Simulation summary

Within DFT-r2SCAN, V4W4Mo5 (space group C2/m) is found to have a states at the Fermi level of 0.48 per eV per atom.